First-principles data

r²SCAN+rVV10 predicts that K4SnSe4 (space group Pnma) has a Sn-site V_zz of -5.07 ×10²¹ V/m² and an EFG asymmetry (Sn) of 0.37.